First-principles data

Hf-In-Ga compound Hf2InGa (P4/mmm, tetragonal) by HISS -> lowest optical phonon at the zone centre (negative if imaginary) 85.83 cm⁻¹
D019 SnTi3 (P63/mmc, hexagonal) by optB88-vdW -> lowest optical phonon at the zone centre (negative if imaginary) 82.50 cm⁻¹
indium aluminum gallium telluride (In2AlGaTe4) (I-42m, tetragonal) by r²SCAN -> lowest optical phonon at the zone centre (negative if imaginary) -34.47 cm⁻¹
stannite InZn2CuS4, [110] axis strained uniaxially by +2.4% by HSE -> lowest optical phonon at the zone centre (negative if imaginary) 81.78 cm⁻¹
SnZr2S5Te (P1, triclinic) by PET-MAD-S 1.6+D3(BJ) (machine-learned potential) -> lowest optical phonon at the zone centre (negative if imaginary) 58.00 cm⁻¹
Sr-Mg-Ag-Sn compound SrMgAgSn2 (I-4m2, tetragonal), [001] axis strained uniaxially by +1.5% by GGA-PBEsol -> lowest optical phonon at the zone centre (negative if imaginary) 42.35 cm⁻¹
CdZnS2 (Pmn21) by GGA-PBEsol -> lowest optical phonon at the zone centre (negative if imaginary) 44.03 cm⁻¹, mean lattice thermal conductivity at 300 K 9.914 W/(m K), mean lattice thermal conductivity at 300 K with a single isotope of each element 10.40 W/(m K)
tantalum selenide (Ta2Se3) (P21/m, monoclinic), (100) in-plane biaxial strain of -1.2% by MACE-MPA-0 (machine-learned potential) -> lowest optical phonon at the zone centre (negative if imaginary) 66.07 cm⁻¹